First-principles data

At the r2SCAN+rVV10 level, Al1 In4 Ti5(101) (P4/mmm, #123) (8.7 Å thin film) (remark: doubtful: it includes the strain energy of another functional's geometry) shows a surface energy of 1.89 J/m².
According to optB88-vdW, Zn substituting for Ga (site 1 of 3) in In3Ga3As2Sb4 (Pmm2) (1 in 6) has a substitution energy of 0.52 eV.
According to DFT-r2SCAN, the (100) surface of Hf3Al2 (P42/mnm) (3.7 Å film) has a work function of 3.98 eV.
According to DFT-r2SCAN, C1 Ge4 Si2 Sn3 (C2, #5) has a calculated band gap of 0.32 eV.